Simulation summary

Ga2STe2 (Imm2, #44), (100) in-plane biaxial strain of +1.5%, no out-of-plane cell relaxation by HSE (remark: doubtful: two programs disagree under PBEsol) -> shortest bond length from Ga to its first coordination sphere 2.233 Å, maximum distance from Ga to its first-shell neighbors 2.233 Å
Ga4SbBi3 (R3m, #160), +3.38% [1-100]/[0001] shear strain by r²SCAN (remark: doubtful: the differences between the cells may be largely numerical noise or rounding) -> shortest bond length from Ga to its first coordination sphere 2.664 Å, maximum distance from Ga to its first-shell neighbors 2.750 Å
Co3GaAl2In (C2/m, #12) by GGA-PBEsol -> shortest bond length from Ga to its first coordination sphere 2.444 Å, maximum distance from Ga to its first-shell neighbors 2.520 Å
AlGaTe2 (Cm, #8) by HSE06+D3 -> shortest bond length from Ga to its first coordination sphere 2.478 Å, maximum distance from Ga to its first-shell neighbors 2.700 Å
SrGaTaO5 (C2/c, #15) by HSE -> shortest bond length from Ga to its first coordination sphere 1.842 Å, maximum distance from Ga to its first-shell neighbors 1.845 Å